Computed values

Within HISS, Ga7Te10 [R32] is found to have a computed largest energy gap near the Fermi level of 1.872 eV and a computed gap between the highest occupied and lowest unoccupied levels of 1.872 eV.